Simulation summary

Q: What does LAK on r2SCAN geometries give for an O atom (bonded to 3 In and 1 Zn at 1.93 to 2.33 Å) in low-density amorphous structure of InGaZnO4 at 4.75 grams per cubic centimetre (pristine, quenched model 5) (remark: such values missed their lab check; a learned potential made the glass)?
A: The quadrupole coupling C_Q of ¹⁷O is 1.16 MHz.

Q: What does LAK on r2SCAN geometries give for an O atom (bonded to 2 In, 1 Ga and 1 Zn; to 2 In and 1 Ga without the defect; 3.46 Å from the defect) at an O vacancy holding one H (charge -1; as H on metal; the missing O was bonded to 2 In and 2 Zn; nearest metals In at 2.1 Å, Zn at 2.2 Å, Zn at 2.3 Å, In at 2.4 Å and In at 2.8 Å) in amorphous indium gallium zinc oxide with an atomic ratio of In:Ga:Zn = 4:2:3 (remark: such values missed their lab check; a learned potential made the glass; it may ionize in a larger cell; metals trap two of the electrons, and in HSE06 such forms are almost never as stable as charge +1)?
A: The quadrupole coupling C_Q of ¹⁷O is -2.21 MHz.

Task: estimate the LAK on r2SCAN geometries result for an O atom (bonded to 1 In, 1 Ga and 2 Zn; 2.77 Å from the defect) at an O vacancy holding one H (charge -1; as H on metal; the missing O was bonded to 2 In and 1 Zn; nearest metals Ga at 1.1 Å, Zn at 1.8 Å, Zn at 2.0 Å, In at 3.3 Å and Zn at 3.4 Å) in amorphous indium gallium zinc oxide with an atomic ratio of In:Ga:Zn = 3:1:1 (remark: such values missed their lab check; a learned potential made the glass; it may ionize in a larger cell; metals trap two of the electrons, and in HSE06 such forms are almost never as stable as charge +1).
Answer: quadrupole coupling C_Q of ¹⁷O 3.15 MHz

Task: estimate the r2SCAN result for an O atom (bonded to 3 Ga; 3.79 Å from the defect) (the higher in coupling of 2 such) at interstitial H (charge -1; as H on metal; nearest metals Ga at 1.6 Å, Ga at 2.0 Å, Ga at 2.7 Å, Ga at 2.8 Å and Ga at 3.2 Å) in Ga2O3 with an amorphous structure (remark: such values missed their lab check; a learned potential made the glass; usually not the lowest form at this charge).
Answer: quadrupole coupling C_Q of ¹⁷O 5.76 MHz and field-gradient asymmetry η 0.45

Q: What does HSE06 on r2SCAN geometries give for an O atom (bonded to 1 In, 1 Ga and 2 Zn; to 1 In, 1 Ga and 1 Zn without the defect; 3.55 Å from the defect) at interstitial H (charge -1; as H on metal; nearest metals Zn at 1.7 Å, Ga at 1.7 Å, Zn at 2.9 Å, Zn at 3.0 Å and In at 3.3 Å) in amorphous indium gallium zinc oxide with an atomic ratio of In:Ga:Zn = 1:1:2 (remark: such values missed their lab check; a learned potential made the glass; usually not the lowest form at this charge; includes a lasting rearrangement of the glass)?
A: The quadrupole coupling C_Q of ¹⁷O is 2.67 MHz.

Task: estimate the LAK on r2SCAN geometries result for an O atom (neighbours Ga at 1.85 Å (which has 4 O), Ga at 1.86 Å (4 O), Ga at 1.92 Å (4 O); 2.78 Å from the defect) at an O vacancy holding one H (charge +1; as H on metal; the missing O was bonded to 2 Ga and 2 Zn; nearest metals Ga at 1.9 Å, Zn at 2.0 Å, Zn at 2.3 Å, Ga at 2.4 Å and Ga at 3.2 Å) in amorphous GaZnO_x (Ga/Zn = 5/1) (remark: such values missed their lab check; a learned potential made the glass).
Answer: quadrupole coupling C_Q of ¹⁷O 5.57 MHz and field-gradient asymmetry η 0.55

Task: estimate the r2SCAN result for an O atom (bonded to 4 In; 2.98 Å from the defect) at an O vacancy (charge +2; the missing O was bonded to 3 In and 1 Zn; nearest metals Zn at 2.1 Å, In at 2.2 Å, In at 2.3 Å, In at 2.3 Å and Ga at 3.4 Å) in amorphous indium gallium zinc oxide with an atomic ratio of In:Ga:Zn = 10:1:1 (remark: such values missed their lab check; a learned potential made the glass).
Answer: quadrupole coupling C_Q of ¹⁷O -1.91 MHz and field-gradient asymmetry η 0.17

Q: What does r2SCAN give for an O atom (neighbours Ga at 1.82 Å (which has 4 O), In at 2.13 Å (6 O), In at 2.31 Å (5 O); 2.36 Å from the defect) at an O vacancy (charge 0; the missing O was bonded to 2 Ga and 1 Zn; nearest metals Ga at 1.4 Å, Ga at 1.5 Å, Zn at 2.1 Å, Ga at 2.8 Å and Ga at 3.7 Å) in amorphous indium gallium zinc oxide with an atomic ratio of In:Ga:Zn = 2:1:1 (remark: such values missed their lab check; a learned potential made the glass)?
A: The quadrupole coupling C_Q of ¹⁷O is -3.31 MHz and the field-gradient asymmetry η is 0.38.

Q: What does r2SCAN give for an O atom (bonded to 1 In and 2 Ga; to 2 Ga without the defect; 2.44 Å from the defect) at interstitial H (charge -1; as H on metal; nearest metals Ga at 1.8 Å, In at 1.9 Å, In at 2.7 Å, Ga at 2.9 Å and Ga at 3.4 Å) in amorphous In-Ga oxide (In:Ga = 1:2) (remark: such values missed their lab check; a learned potential made the glass; usually not the lowest form at this charge; the sign means little, as η is near 1)?
A: The quadrupole coupling C_Q of ¹⁷O is 4.69 MHz and the field-gradient asymmetry η is 0.98.

Task: estimate the LAK on r2SCAN geometries result for an O atom (bonded to 3 In; 3.41 Å from the defect) at an O vacancy holding one H (charge +1; as H on metal; the missing O was bonded to 4 In; nearest metals In at 2.0 Å, In at 2.1 Å, In at 2.4 Å, In at 2.4 Å and In at 3.7 Å) in amorphous In2O3 (remark: such values missed their lab check; a learned potential made the glass).
Answer: quadrupole coupling C_Q of ¹⁷O 3.35 MHz